Calculated properties

Formula & Case & Method & Remark & E_bind of S (isolated-atom reference, positive = stable against loss of the atom), EF at the amorphous InGaZnO4 VBM [eV] & Detachment energy of sulfur as a free atom when the Fermi level lies at midgap of amorphous InGaZnO4 [eV] \\
\hline
O vacancy with added S near the amorphous Al2O3/amorphous InGaZnO4 interface & distance from interface 1 into the amorphous Al2O3: 5.1 Å & HISS & one site in one model; a nearby site is lower; a lower state of another sort isn't counted; a lower structure may be missing; includes a wider rearrangement of the stack; not checked against measurements & 6.19 & 2.63 \\